Formula & Symmetry & Case & Theory & Result \\
\hline
In$_{2}$SeS & #187 & uniaxially strained by -1.5% along [11$\bar{2}$0], zero transverse strain & PBE+D3(BJ) & mean distance to the nearest neighbour 2.588 Å; shortest distance from S to its first shell of neighbours 2.543 Å; longest distance from S to its first shell of neighbours 2.549 Å \\
SrPbHfTiO$_{6}$ & #47 & +3% biaxial strain parallel to (001), zero out-of-plane strain & PBEsol & mean distance to the nearest neighbour 2.176 Å; shortest distance from Ti to its first shell of neighbours 1.974 Å; longest distance from Ti to its first shell of neighbours 2.076 Å \\